Computed values

aqueous cleavage of the Sn-O bond of Sn(OH)3-OZn(OH)(H2O)2 (a cluster model of an oxide of In, Ga, Zn or Sn, such as IGZO or ITO) by water, hydrolysis pathway, in pure water, 3 extra water molecules treated explicitly / r2SCAN-D4/SMD//B3LYP-D4 (remark: this method missed its lab check; the change with temperature is unreliable; the metal has fewer neighbors than in many solids, so may react far more easily than its film; the metal may hold too few waters; ωB97M-V's barriers on metals are below measured ones; forms with a further bridge, which can be much lower, were left out) / base-10 logarithm of the per-bond Eyring rate (s⁻¹) in neat water at 80 °C: 4.7 / base-10 logarithm of the per-bond Eyring rate (s⁻¹) in neat water at 160 °C: 6.1
amorphous In-Ga oxide (In:Ga = 1:2), H atom (of a hydroxyl; nearest O at 0.970 and 2.53 Å; its O has Ga at 1.97 Å (which has 5 O), Ga at 1.99 Å (6 O)) at interstitial H (charge +1; as a hydroxyl; nearest metals Ga at 2.5 Å, Ga at 2.5 Å, Ga at 2.7 Å, Ga at 3.3 Å and Ga at 3.5 Å) / LAK on r2SCAN geometries (remark: such values missed their lab check, which had only other elements; a learned potential made the glass) / ²H quadrupole coupling C_Q (eQV_zz/h): 0.288 MHz / asymmetry parameter of the nuclear quadrupole interaction: 0.01
Si-F cleavage by H2O(l) in SiH3-F, 3 additional explicit water molecules, pure water, associative mechanism / r2SCAN-D4/SMD//B3LYP-D4 (remark: this method missed its lab check; the change with temperature is unreliable) / base-10 logarithm of the per-bond Eyring rate (s⁻¹) in neat water at 80 °C: 4.2 / base-10 logarithm of the per-bond Eyring rate (s⁻¹) in neat water at 160 °C: 4.4
reaction C2H2* → 2 CH* on Ir(111) precovered with 7.8 CH per nm², surface cell area 1.03 nm² / harmonic transition-state theory on RPBE//rev-vdW-DF2 (remark: the barrier may be too high, as the path starts above the reactants' lowest state) / log10 of the rate constant of the forward reaction in s⁻¹ at 200 °C: 0.1 / log10 of the rate constant of the forward reaction in s⁻¹ at 300 °C: 2.4 / log10 of the rate constant of the forward reaction in s⁻¹ at 400 °C: 3.9 / log10(k_rev/s⁻¹) at 300 °C, per site at unit coverages: 1.4
gas-phase dissociation AlH2(SMe)⁻ → AlH2 + SMe⁻ / ωB97M-V//ωB97X-D3(BJ) (remark: not checked against measurements) / dissociation energy at 0 K: 2.42 eV
an isolated pair of neutral F and Ga atoms, lowest electronic state found, relative to the separate atoms / scalar-relativistic CCSD(T) (remark: not checked against measurements) / V(r = 0.45 Å): 749.7 eV / V(r = 0.5 Å): 545.4 eV / V(r = 0.6 Å): 307.1 eV / V(r = 0.7 Å): 183.3 eV / V(r = 0.8 Å): 112.1 eV / V(r = 0.9 Å): 65.00 eV
substitutional F on the O site at the (101)-oriented head-to-tail 90° domain wall of tetragonal PbTiO3, charge state +1, defect at fractional coordinates (0.5, 0.5, 0) of the nonpolar parent cell, one defect per 89 Å² of domain wall / LDA on r2SCAN+rVV10 geometries (remark: not checked against measurements; the periodic cell distorts the wall's potential step; uncorrected for its images' field, which can attract the wall) / defect–wall interaction energy, with attraction counted as positive: 0.178 eV / abs(ΔE) between the two domains: 0.053 eV
amorphous In-Ga oxide (In:Ga = 1:5), Ga atom (bonded to 5 O; 3.70 Å from the defect) at an O vacancy holding two H (charge +2; as one H on metal and a hydroxyl; the missing O was bonded to 3 Ga; nearest metals Ga at 2.0 Å, Ga at 2.2 Å, Ga at 2.6 Å, Ga at 3.2 Å and Ga at 3.4 Å) / r2SCAN (remark: not checked against measurements; a learned potential made the glass; without the cell's charged background, about 0.2 eV higher per unit of positive charge; with the core hole its sign may differ) / initial-state Ga 1s core-level binding energy shift relative to the Ga average in the defect-free film: -0.07 eV / initial-state Ga 1s core-level binding energy shift relative to the same atom in the defect-free structure: -0.15 eV
the aqueous cleavage of the B-O bond of B(OH)2-OSi(OH)3 (a cluster model of borosilicate glass) by H2PO4⁻, 3 further explicit waters, etchant at 1 mol/L, associative path / ωB97M-V/SMD//B3LYP-D4 (remark: this method missed its lab check) / gas-phase electronic component of the free-energy barrier at 25 °C: 48.6 kJ/mol / continuum solvation contribution to ΔG‡ at 25 °C: -15.1 kJ/mol / ΔZPVE term in ΔG‡ (25 °C): 0.1 kJ/mol / finite-temperature enthalpy correction to the Gibbs free energy barrier (without ZPVE) at 25 °C: -1.1 kJ/mol / −TΔS contribution to ΔG‡ at 25 °C: 4.6 kJ/mol
SiOCN glass (H atomic fraction 11%, model stoichiometry Si40O40N18C10H14), reaction Si-O + H2 → Si-H + H-O of one molecule with one Si-O bond, selected typical bond: 1.63 Å, target Si coordination: 3 O and 1 C, leaving O coordination: 2 Si, bond angle at that O: 160°, reported for the transition state / r2SCAN+rVV10 (remark: the glass is a bond-switching model) / imaginary frequency (rest of the glass fixed): 226 1/cm / d(Si–O) between the attacked and leaving atoms: 1.94 Å / d(Si–H) between the attacked atom and the attacking atom from the molecule: 1.62 Å / attacking hydrogen–transferred hydrogen separation: 1.46 Å / d(O_leaving–H_transferred): 1.01 Å
amorphous InGaZnO4 of low density (5.53 g/cm³), O atom (neighbours In at 2.13 Å (which has 4 O), In at 2.21 Å (4 O), In at 2.28 Å (5 O), In at 2.29 Å (6 O); 3.08 Å from the defect) at an O vacancy (charge +1; the missing O was bonded to 4 In; nearest metals In at 2.2 Å, In at 2.3 Å, In at 2.5 Å, In at 2.5 Å and Ga at 3.5 Å) / HSE06 on r2SCAN geometries (remark: not checked against measurements; a learned potential made the glass; this form is never the stable one in HSE06) / ¹⁷O a_iso: -104 MHz / ¹⁷O hyperfine tensor eigenvalue closest to zero: -85.0 MHz / intermediate-magnitude ¹⁷O A-tensor principal component: -86.0 MHz / principal value of A(¹⁷O) with the largest magnitude: -141 MHz
Sb_6 cluster on the clean TiN(100) surface, lowest total energy among the structures sampled, no cluster-surface reaction / RPBE (remark: the same calculation in r2SCAN+rVV10 missed its lab check) / binding energy per atom relative to isolated adatoms (positive = bound): 0.35 eV / E_detach (one atom to an isolated adatom): 0.19 eV / Eb = (E_slab + n E_atom − E_cluster/slab)/n: 2.20 eV / energy required to break up into separate 4- and 2-atom clusters on the surface: 0.12 eV / energy required to break up into separate 3- and 3-atom clusters on the surface: -0.05 eV
clean Mo(110) vs. a-Si3N4 bearing 4.3 NH2/nm² and 4.3 NH/nm², initial uptake of Mo(CO)6 after the inhibitor butanoic acid (100 Pa; a full layer wherever it stays), precursor gas at 10 Pa / transition-state theory on r2SCAN+rVV10 (no better than guessing on published processes) (remark: this method missed its lab check on sticking probabilities; first steps on ideal surfaces, not a film's selectivity; one patch of a glass that a learned potential made; the slab has a lower form; this approach missed its lab check on selectivity; uptake on Mo(110) is rough) / base-10 logarithm of the uptake rate on Mo(110) relative to Si3N4 at 150 °C: -4.8 / base-10 logarithm of the uptake rate on Mo(110) relative to Si3N4 at 250 °C: -4.5
thermal ALD of RuAl on Al-terminated RuAl(100) using Ru(CO)5, Al(CH3)2Cl and H2 in sequence, doses: 10 Pa for 2 s then 100 Pa for 10 s then 100 Pa for 10 s, with 5 s purges / a mean-field microkinetic model on RPBE//rev-vdW-DF2 (worse than guessing on published processes) (remark: this model missed its lab check; growth from the precursor alone may be false; the model has no sink for the precursor's carbon, so any that stays limits growth; the cycles deposit an excess of the co-reactant's metal, with solid C favoured; the co-reactant alone keeps depositing its own metal) / net Al gain per ALD cycle at a substrate temperature of 300 °C: 1.7 atoms/nm² / net Ru gain per ALD cycle at a substrate temperature of 300 °C: 0.00 atoms/nm² / net Al gain per ALD cycle at a substrate temperature of 400 °C: 65 atoms/nm² / net Ru gain per ALD cycle at a substrate temperature of 400 °C: 0.00 atoms/nm²
free-standing ZrO2 slab (parent phase: polar orthorhombic Pca21, orientation: (011), cation layers: 8), c as the polar axis, uptake of 3 H2O per surface plus transfer of 1 H⁺ from the positive to the negative surface, cell area 38 Å² / LDA on r2SCAN+rVV10 geometries (remark: not checked against measurements; some molecules are loosely bound and turn easily; sensitive to the arrangement of H) / vacuum level step across the film (positive-polarization side minus negative-polarization side): -0.30 eV
polar orthorhombic (Pca21) ZrO2 with Gd on 18.8% of the cation sites and compensating vacancies on 4.69% of the O sites, stress-free, one quasi-random Zr26Gd6O61 cell / HSE06 on r2SCAN+rVV10 geometries (remark: not checked against measurements; the polar phase is strongly distorted; a more distorted form of the stress-free polar phase is lower; 4f levels left out) / computed energy band gap (counting any defect levels): 5.02 eV